First-principles data

Crystal, Symmetry, Method, Remark, Energy difference ΔE with respect to the P41212 phase [meV per atom]
TeSe2, P-3m1, HSE06+D3(BJ), -, -114.5
GeSe2, P-3m1, optB88-vdW, doubtful: it includes the strain energy of another functional's geometry, 66.38
SiO2, I4_1/amd, CHGNet 0.3.0 (machine-learned potential), -, 270.4